Crystal & Symmetry & System & Theory & Remark & Density of states within about 0.2 eV of the Fermi energy [states/eV per atom] \\
\hline
rhombohedral W4C3 (11-20) & R-3m & 4.5 Å film & HSE06 & - & 0.402 \\
C40 TaSi2 (11-20) & P6_422 & 3.2 Å film & r²SCAN & doubtful & 0.446 \\